{"formula": "trigonal Hf₂NbO₆ (hafnium niobium oxide)", "sg": "#164", "case": "(0001)-plane biaxial strain: -1.5%", "xc": "MACE-MPA-0 (machine-learned potential)", "mean atomic volume [Å3/atom]": 10.7}
{"formula": "Sb4P3I3", "sg": "Pm", "case": "at 3 GPa", "xc": "PBEsol", "a [angstrom]": 11.34, "lattice parameter b [angstrom]": 3.868, "cell length c [angstrom]": 11.99, "volumetric mass density [g/cm³]": 6.072, "mean nearest-neighbor separation [angstrom]": 2.747, "smallest first-neighbour distance of antimony [angstrom]": 2.565}
{"formula": "trigonal ordered Na₀.₅Li₀.₅S", "sg": "#156", "xc": "HSEsol", "computed band gap Eg [eV]": 2.21}
{"formula": "rhombohedral ordered In₀.₄Ga₀.₆As", "sg": "#160", "xc": "PET-MAD-S 1.6 (machine-learned potential)", "mean atomic volume [Å3/atom]": 25.1}
{"formula": "VBr3", "case": "sheet", "xc": "LAK", "computed band gap Eg [eV]": 0.58}
{"formula": "tetragonal FePtCo₆ intermetallic", "sg": "#123", "xc": "PBEsol", "mean atomic volume [Å3/atom]": 11.3}
{"formula": "tetragonal Ge2 O6 Sn1 Ti1", "sg": "#123", "xc": "PBE0", "computed smallest direct gap [eV]": 3.716}
{"formula": "monoclinic AuCu₅Sn₄Bi₂ intermetallic", "sg": "#8", "case": "(001)-plane biaxial strain: -1.5%", "xc": "r²SCAN", "mean atomic volume [Å3/atom]": 20.0}